Compound; System; Theory; Remark; Zr 3d5/2 relative binding energy (substrate line set to zero) [eV]
ZrO2(-111) (monoclinic, clean surface); "surface Zr atom (bonded to 6 O, and to I of the adsorbate; 1.2 Å below the adsorbate-free surface's top heavy atom; one of 2 alike) beside intact adsorbed SiH2I2, at a coverage of 0.75/nm²"; PBEsol ΔSCF on r²SCAN+rVV10 geometries; "its lab check passed, but had no case like this; partly dissociated, with a bond stretched by over 18%; at best metastable, as a reacted form is lower; less sure for a transition metal in a compound"; 0.06